## Rh3Al (space group P63/mmc), (0001) surface, 8.6 Å film
r²SCAN results
N(E) within ~0.2 eV of E_F: 1.096 states/eV per atom

## monoclinic Ta3Nb2C5 (space group C2/m), neutral nitrogen interstitial (N(i)), relative to the pure elements, supercell of 30 atoms
MACE-MPA-0 (machine-learned potential) results
formation enthalpy: 2.70 eV

## hexagonal NaLi5 (space group P-62m)
PBEsol results
in-plane ρ_0 × λ (⊥ c): 11.31 10⁻¹⁶ Ω m²
out-of-plane (c-axis) ρλ product: 10.92 10⁻¹⁶ Ω m²
mixing enthalpy (reference states: Na and Li, both in space group P63/mmc): 30.88 meV per atom

## orthorhombic CoCuAl2 (space group Cmmm), lithium on the copper site (LiCu) (next to 6 Al and 4 Co), on 1 of 9 sublattice sites
LDA results
substitutional energy: 0.84 eV

## CoRuAl2 (space group Fm-3m)
PBE results
unit cell dimension a: 5.869 Å

## B1 barium selenide, neutral hydrogen interstitial (H(i)), supercell of 32 atoms
HSE06@PBE results
calculated max. energy gap near E_F: 1.231 eV
calculated energy separation between the highest filled and lowest empty states: 1.112 eV
net spin magnetisation per cell: 1 Bohr magnetons
maximum spin magnetic moment on a single atom: 0.126 Bohr magnetons
measured: undoped BaSe (NaCl type, Fm-3m): band gap 3.42 eV (single crystal, 2 K, indirect, X conduction band to Γ valence band)

## chalcopyrite copper gallium selenide (space group I-42d), (110) face, film thickness 7.9 Å
HSE06 results
E_vac − E_CBM: 3.71 eV
measured: CuGaSe2 (I-42d): electron affinity 4 eV

## RuO2 (space group I41/amd), (110) surface, 6.7 Å film
PW91 results
E_vac − E_F: 4.78 eV
measured: RuO2 (P42/mnm): work function 5.1 eV

## trigonal Ga2TeSe (space group P3m1)
PBE+D3(BJ) results
mean atomic volume: 27.1 Å³/atom

## orthorhombic silicon carbide (space group Pmma)
GFN1-xTB (tight binding) results
N(E) within ~0.4 eV of E_F: 0.186 states/eV per atom

## CuAu-ordered Ga2AsSb (space group P-4m2), neutral antimony-on-arsenic antisite defect (SbAs), supercell of 32 atoms
PBEsol results
average outward breathing displacement of the defect's nearest neighbours: 0.131 Å
max. displacement of host atoms: 0.131 Å

## monoclinic In6Se5S (space group Cm), 2D sheet, 1 layer thick
MACE-MPA-0+D3(BJ) (machine-learned potential) results
heat of formation: -0.46 eV atom⁻¹

## trigonal BeCdHgSe3 (space group P3m1), (11-20) face, film thickness 6.1 Å
HSE06 results
ionization energy: 6.25 eV

## rutile GeO2 (space group P42/mnm), (100) surface, 4.4 Å film
LDA results
E_vac − E_CBM: 6.26 eV

## SrLaBi (space group I4/mmm), (100) surface, 9.8 Å film
PBE results
calculated electronic band gap: 0.00 eV

## trigonal TiMoS2Se2 (space group P3m1), antimony on the selenium site (SbSe) (next to 3 Ti), on 1 of 8 sublattice sites
PET-OMat-S (machine-learned potential) results
remark: doubtful: it includes the strain energy of another functional's geometry
substitutional energy: 1.43 eV